Calculated properties

Ga2GeRh2 (P-3m1), neutral germanium vacancy, 30-atom cell by HSE06 → density of states within about 0.4 eV of the Fermi level 0.422 states/eV per atom
Nb4ZnSi (P4/mcc), neutral Si vacancy, 24-atom cell, from the pure elements by HSE06 (remark: doubtful: it includes the strain energy of another functional's geometry) → formation energy 3.98 eV
ordered In0.2Ga0.2Al0.6P(100) (Imm2), 3.9 Å film by r²SCAN → surface energy 0.75 J/m2
Co3Ni2Pt (I4_1/amd) by r²SCAN → elastic constant C13 194.4 GPa, elastic constant C33 313.6 GPa, elastic constant C44 164.8 GPa, largest spin moment on one atom 2.039 μB, Poisson's ratio (Hill average) 0.292, longitudinal speed of sound in a polycrystal 5.604 km/s